DFT results

We ran r2SCAN+rVV10 on trinickel silicide (space group Fm-3m) and found that its DOS near E_F (about ±0.2 eV) is 0.640 states/eV per atom and its ⟨v_F⟩ is 4.724 10⁵ m/s.
When Hf4AsGeN2 (space group P-6m2) is calculated with OFR2, the DOS near E_F (about ±0.2 eV) is 0.284 states/eV per atom.
We ran LDA on Y2CuZnAs2O2 (space group P-4m2) (+0.8% biaxial strain in the (110) plane) and found that its DOS near E_F (about ±0.2 eV) is 0.188 states/eV per atom, its strain energy E_s is 1.047 meV per atom and its avg. in-plane stress (+ = tension) is 1.308 GPa.
We ran HISS+SOC on SrCoSi (space group P4/nmm) and found that its DOS near E_F (about ±0.2 eV) is 0.385 states/eV per atom.
We ran r2SCAN on TiV2Sb (space group Ama2) and found that its DOS near E_F (about ±0.2 eV) is 1.238 states/eV per atom.
When LuAg2Al (space group Fm-3m) is calculated with r2SCAN, the DOS near E_F (about ±0.2 eV) is 0.329 states/eV per atom, the ⟨v_F⟩ is 7.463 10⁵ m/s, the Drude ħω_p (rms average over x, y and z) is 5.271 eV and the directionally averaged resistivity–mean free path product is 13.96 10⁻¹⁶ Ω m².
We ran vdW-DF2 on BaSrTa2O6 (space group P4/mmm) ([001]–[110] shear strain: +1.2%) and found that its DOS near E_F (about ±0.2 eV) is 0.282 states/eV per atom, its strain energy E_s is 0.388 meV per atom and its shear stress τ is 0.726 GPa.
When MnIn (space group Pm-3m) is calculated with LDA (remark: not the ground state), the DOS near E_F (about ±0.2 eV) is 1.107 states/eV per atom, the ⟨v_F⟩ is 3.074 10⁵ m/s, the DOS spin polarization near E_F is -44.65 % and the largest atomic spin magnetic moment is 2.811 μ_B.
When K2MoBr6 (space group R-3) is calculated with PBEsol+SOC, the DOS near E_F (about ±0.2 eV) is 0.548 states/eV per atom, the largest atomic spin magnetic moment is 1.657 μ_B and the magnitude of the largest atomic orbital magnetic moment is 0.132 μ_B.
When Sc4O (space group Pm-3m) is calculated with r2SCAN, the DOS near E_F (about ±0.2 eV) is 1.748 states/eV per atom.
We ran TPSS on LuTaN2 (space group P63/mmc) and found that its DOS near E_F (about ±0.2 eV) is 0.019 states/eV per atom.
When Li2RuIn (space group F-43m) is calculated with PBEsol, the DOS near E_F (about ±0.2 eV) is 0.528 states/eV per atom, the ⟨v_F⟩ is 4.326 10⁵ m/s, the Voigt–Reuss–Hill shear modulus is 28.75 GPa, the VRH Young's modulus is 77.21 GPa, the C11 is 96.35 GPa and the C12 is 74.60 GPa.